DFT results

Formula	Method	Remark	Result
loss of CH3CH(CH2)CH3 from Ti(CH3CH(CH2)CH3)Cl3* to form TiCl3* + CH3CH(CH2)CH3* on γ-TiAl(110) (Al-terminated)	rev-vdW-DF2	-	length of the breaking Ti-C bond in the transition state 3.80 Å; TS imaginary mode frequency with a frozen slab (absolute value) 32 1/cm; total net Bader charge of the adsorbed species in the TS geometry -1.93 e; zero-point energy contribution to the forward activation barrier -0.06 eV
loss of one CH3C(CH2)CH3 ligand from Ti(CH3C(CH2)CH3)(CH3)Cl2* to form Ti(CH3)Cl2* and CH3C(CH2)CH3* on aluminum-terminated Al3Ti(110)	rev-vdW-DF2	the saddle is mainly another motion than the bond's breaking	length of the breaking Ti-C bond in the transition state 2.79 Å; TS imaginary mode frequency with a frozen slab (absolute value) 44 1/cm; total net Bader charge of the adsorbed species in the TS geometry -2.42 e; zero-point energy contribution to the forward activation barrier 0.00 eV
decomposition of Ti(CH2)Cl3* into TiCl3* + CH2* on the Si-terminated (021) facet of TiSi2 in the C49 structure (cell axes a < c < b)	rev-vdW-DF2	-	length of the breaking Ti-C bond in the transition state 3.02 Å; TS imaginary mode frequency with a frozen slab (absolute value) 57 1/cm; total net Bader charge of the adsorbed species in the TS geometry -1.01 e; zero-point energy contribution to the forward activation barrier -0.01 eV
Ti(CH3)2* + H* → Ti(CH3)* + CH4* on the Si-terminated TiSi(210) surface (b < c < a)	rev-vdW-DF2	the saddle is only one stage's, and another may be higher; DFT didn't follow the whole path	length of the breaking Ti-C bond in the transition state 2.26 Å; d(C–H) at the transition state for the incipient bond 1.41 Å; TS imaginary mode frequency with a frozen slab (absolute value) 944 1/cm; total net Bader charge of the adsorbed species in the TS geometry 0.11 e; zero-point energy contribution to the forward activation barrier 0.01 eV